Computed values

compound & symmetry & system & method & result \\
\hline
Co$_2$TiSi$_2$ & I4/mmm & - & HSE06 & lowest optical phonon at the zone centre (negative if imaginary) 171.5 cm⁻¹ \\
ScBiO$_3$ & Cc & [001] axis strained by +1.5%, remaining dimensions unchanged & B3PW91 & calculated band gap 4.3 eV \\